Computed values

Compound & Space group & System & Functional & Remark & Result \\
\hline
ZrTi2TaN4 & P2/m & V substituting for Ta, 1 in 4 & r2SCAN meta-GGA & doubtful & net spin moment of the cell 1.637 μB \\
TiNb & P4/mmm & (110) surface, 14.5 Å film & DFT (PBEsol) & - & work function 4.75 eV \\
ZnHgSeTe (100) surface & No. 31 & t_film = 8.5 Å & TM & doubtful: it includes the strain energy of another functional's geometry & surface energy 0.22 J/m² \\
AgBa2O4 & No. 139 & - & r2SCAN meta-GGA & - & density of states within about 0.2 eV of the Fermi level 0.118 states/eV per atom \\
LaY4Al2 & - & (11-20) film, about 8 Å thick (on the ordered crystal's own axes), with Ga for the outermost Al & HSE12 & - & density of states within about 0.2 eV of the Fermi level 0.728 states/eV per atom \\
CuY2As2 & - & (11-20)-oriented film, approximately 8 Å thick, indexed in the ordered unit cell, with Li on the outermost Cu sites & r2SCAN meta-GGA & - & density of states within about 0.2 eV of the Fermi level 0.486 states/eV per atom \\
RbClF & No. 139 & - & MS-PBEl & - & electron effective mass 1.86 electron masses \\
SnSi6C (010) surface & No. 8 & t_film = 3.6 Å & rev-vdW-DF2 & - & ionization energy 4.91 eV \\
CaZrP2 & - & (11-20) film, about 9 Å thick (on the ordered crystal's own axes) & DFT (PBEsol) & - & work function 3.95 eV \\
InAg5Sr & - & (100)-oriented film, roughly 7 Å in thickness, outermost Ag sites occupied by Hg & HSE06 hybrid DFT & - & work function 3.93 eV \\
Sn2Pb2SSe3 & No. 166 & V_Sn× center, 32-site supercell, all Δμ = 0 relative to the elemental phases & HSE06 hybrid DFT & doubtful: it includes the strain energy of another functional's geometry & formation energy 1.01 eV \\
CrAg8 & I4/mmm & neutral Ag vacancy (next to 11 Ag and 1 Cr), 27-atom cell & r2SCAN meta-GGA & doubtful & spin polarisation near the Fermi level -10.29 % \\
SnTiK2O6 & No. 99 & As_Sn center, 1/4 substitution & r2SCAN meta-GGA & doubtful & density of states within about 0.4 eV of the Fermi level 0.306 states/eV per atom; spin polarisation near the Fermi level -78.88 %; net spin moment of the cell 7 μB; largest spin moment on one atom 0.515 μB \\
Sn3Pd3Cu5 & No. 8 & - & PET-OMat-S (machine-learned potential) & doubtful: the cell and its end members may not have kept one structure & energy of mixing from Pd8Sn3 and Cu8Sn3 in the C2/m structure -55.13 meV/atom \\
Nb5Ta3P8 & No. 1 & V_Ta× center (site 1 of 2), 32-site supercell, all Δμ = 0 relative to the elemental phases & r2SCAN meta-GGA & - & formation energy 4.58 eV \\
GaInSSe & No. 12 & As_S center, 1/6 substitution & DD-RSH-CAM & doubtful & net spin moment of the cell 0.500 μB; largest spin moment on one atom 0.164 μB \\